Computed values

We ran TASK on F on N's site near the interface of Al2O3 on GaN(0001) (4.7 Å into the GaN from interface 1, the Ga face, (0001), of GaN against Al2O3) (remark: one site in one model; shallow levels aren't counted) and found that its preferred charge state in the p-type limit (Fermi level at the GaN VBM) is 2 e and its q(EF = E_CBM), GaN is 0.00 e.